First-principles data

interstitial O near the interface of amorphous Al2O3 on bixbyite In2O3(001), 2.7 Å into the amorphous Al2O3 from interface 2, bonded to 1 Al + 1 In + 1 O at charge +2, bonded to 2 Al + 2 In at charge -2
functional: TASK
remark: one site in one model; a metastable level in HSE06; the glass itself may hold the carrier; not converged with the cell's size; its depth differs with its charge; the same calculation in HSE06 missed its lab check
transition level above valence band of bixbyite In2O3 (+2/+1): 0.70 eV